We ran HSE06 hybrid DFT on InGaAl8N4P6 [Cm] (remark: doubtful: it includes the strain energy of another functional's geometry) and found that its energy of mixing from InAl4N2P3 and GaAl4N2P3 in the R3m structure is -4.761 meV/atom.